1. C6H11Cd2Cl5N2O3 in P-1: r2SCAN+rVV10 formation energy -0.67 eV per atom
2. Ca2Cu4InGa3 in P-4m2: DFT (r2SCAN) states at the Fermi level 0.43 per eV per atom
3. Sr2Pt4BiSb3 in P-4m2: DFT (r2SCAN) mean Bader charge (Sr) 1.46 e, mean Bader charge (Pt) -1.04 e, mean Bader charge (Bi) 0.40 e, mean Bader charge (Sb) 0.29 e
4. AuSnTe in Pca21, 119Sn Mössbauer spectrum: r2SCAN+rVV10 isomer shift against CaSnO3 or SnO2 (Sn) 2.56 mm/s, quadrupole splitting (Sn) -0.61 mm/s, field gradient Vzz (Sn) 7.41 ×10²¹ V/m², field gradient's asymmetry (Sn) 0.08
5. Co4MgTb in F-43m: DFT (r2SCAN) density 8.06 g/cm³
6. Mg6YZr in P4/mmm: DFT (r2SCAN) volume 23.7 Å³ per atom
7. Cl8NpPb2Tl in Pmmm: r2SCAN+rVV10 shifted to the HSE06 gap refractive index at long wavelengths 1.98, electronic permittivity 3.92, refractive index at 589 nm 2.03, birefringence at long wavelengths 0.025, birefringence at 589 nm 0.030, Abbe number 26
8. MgMn4S8Zn in C2/m: DFT (r2SCAN) states at the Fermi level per eV per atom of its element (Zn 3d) 0.006, states at the Fermi level per eV per atom of its element (Mn 3d) 0.096, states at the Fermi level per eV per atom of its element (S 3p) 0.072
9. Al3PtRh2Zr3 in P-62m: DFT (r2SCAN) bulk modulus 162 GPa
10. Cu2MnSiTe4 in I-42m: r2SCAN+rVV10 gap slope with pressure -25.2 meV/GPa, calculated gap slope with log volume 1.43 eV, log moment slope with log volume 0.12, hydrostatic bulk modulus 56.5 GPa
11. Zr2PtAuAl2 in P-6m2: DFT (r2SCAN) states at Fermi level with spin-orbit coupling 0.48 per eV per atom
12. CrGaNi6 in P4/mmm: DFT (r2SCAN) states at the Fermi level 0.91 per eV per atom
13. AgCuInGaTe4 in I-4: r2SCAN+rVV10 elastic constant (C11) 67.8 GPa, elastic constant (C12) 42.7 GPa, elastic constant (C13) 42.7 GPa, elastic constant (C33) 65.2 GPa, elastic constant (C44) 26.8 GPa, elastic constant (C66) 27.5 GPa
14. Co2HfMg in P4/mmm: DFT (r2SCAN) states at the Fermi level 0.29 per eV per atom
15. ScNi5As in P4/mmm: DFT (r2SCAN) shear modulus 67.6 GPa, Young's modulus 178 GPa, Poisson ratio 0.32, density 7.71 g/cm³, hydrostatic bulk modulus 166 GPa, universal anisotropy index 0.17
16. BiCl5LiTl in C2/c: r2SCAN+rVV10 volume 29.0 Å³ per atom
17. Co3Ni3Ta2 in Pmmm: DFT (r2SCAN) mean Bader charge (Ta) 1.31 e, mean Bader charge (Co) -0.41 e, mean Bader charge (Ni) -0.46 e
18. EuI4Sn in C2/m: r2SCAN+rVV10 hole mass (along b) 8.8 m_e
19. Ba2CuO2Se in P4/mmm: hybrid DFT (HSE06) calculated least direct gap 1.44 eV
20. As2KPZn4 in P4/mmm: DFT (r2SCAN) electron mass (in the ab plane) 0.17 m_e
21. O4OsRb4 in I4/m: DFT (r2SCAN) cohesive energy with spin-orbit coupling 3.87 eV/atom
22. MoO9Sr3Ti2 in C2/m: r2SCAN+U elastic constant (C44) 109 GPa, elastic constant (C55) 114 GPa, elastic constant (C66) 93.8 GPa, elastic constant (C15) -9.0 GPa, elastic constant (C25) 6.1 GPa, elastic constant (C35) 9.2 GPa
23. AlO8RbSe2 in P-3m1: DFT (r2SCAN) distance to the next valence band 0.00 eV
24. Mo3Nb4Ru in Pmmm: DFT (r2SCAN) elastic constant (C44) 139 GPa, elastic constant (C55) 66.8 GPa, elastic constant (C66) 76.5 GPa
25. Ba3Fe2HfO9 in P-3m1: r2SCAN+U formation energy -2.67 eV per atom
26. Ga3Mn4Ti2 in C2/m: DFT (r2SCAN) formation energy -0.28 eV per atom
27. In2La5Ru3 in I213: DFT (r2SCAN) volume 26.0 Å³ per atom
28. Ca4LaSe5 in I4/mmm: r2SCAN+rVV10 nearest neighbours (Ca–Se) 2.94 Å, nearest neighbours (La–Se) 2.97 Å
29. Ta2Pt3Se8 in Pbam: DFT (r2SCAN) electrons per atom (filled shells, Pt 5d) 8.6, band centre from the valence band top (filled shells, Pt 5d) -3.17 eV, electrons per atom (filled shells, Ta 5d) 3.8, electrons per atom (filled shells, Se 4p) 4.3, band centre from the valence band top (filled shells, Se 4p) -3.06 eV
30. GaTiV2 in Ama2: DFT (r2SCAN) log moment slope with log volume 2.35, hydrostatic bulk modulus 125 GPa
31. Ag3GaO8Pd3 in C2/m: DFT (r2SCAN) volume 13.8 Å³ per atom
32. KCoIO6 in P312: DFT (r2SCAN) nearest neighbours (Co–O) 1.87 Å, nearest neighbours (I–O) 1.89 Å, nearest neighbours (K–O) 2.73 Å